{"formula": "CaPb3Dy2Ta2O12", "sg": "Pc", "xc": "r2SCAN", "ρ [g/cm3]": 8.95}